| crystal | symmetry | case | theory | remark | formation energy [eV per atom] |
|---|---|---|---|---|---|
| YAuO3 | R-3c, rhombohedral | - | r2SCAN+rVV10 | doubtful: it includes the strain energy of another functional's geometry | -1.8 |
| HfAu4Zn | F-43m, cubic | - | DFT (PBEsol) | - | 0.0 |
| Sn7Ge6Si | R3m | - | r2SCAN meta-GGA | - | 0.1 |
| Co3GeO4 | I-42m, tetragonal | - | RPA@r2SCAN | - | -1.0 |
| SrPdAl2 | P21/m, monoclinic | - | OFR2 | doubtful: it includes the strain energy of another functional's geometry | -0.6 |
| W4IrRh3 | Fmm2, orthorhombic | - | SG4 | - | -0.2 |
| HfPd2Cu | P4/mmm | - | DFT (PBEsol) | - | -0.6 |
| Ba2SrHf3O9 | Cmmm | - | SevenNet-0 (machine-learned potential) | - | -3.4 |
| Sc4In3N7 | I4/mmm, tetragonal | ordered I4/mmm structure with 38% unlike-atom pairs | DFT (PBEsol) | - | -1.1 |
| ordered HgSe0.125Te0.875 | R3m, rhombohedral | - | DFT (PBEsol) | - | -0.1 |
| Mg2CuAlSe4 | I-42m | - | vdW-DF | - | -1.0 |
| Fe3GaAl2 | P4/mmm, tetragonal | - | DFT (PBEsol) | - | -0.3 |
| Pd2AgSb | P4/mmm, tetragonal | - | MS0 | - | -0.3 |
| Pu3Cd | P4mm, tetragonal | - | rev-vdW-DF2 | doubtful: it includes the strain energy of another functional's geometry | -0.1 |
| ReRu3 | P63/mmc, hexagonal | - | DFT-LDA | doubtful: it includes the strain energy of another functional's geometry | -0.1 |
| MoWCoNi2Si4 | C2, monoclinic | ordered C2 structure with 100% unlike-atom pairs | r2SCAN meta-GGA | - | -0.1 |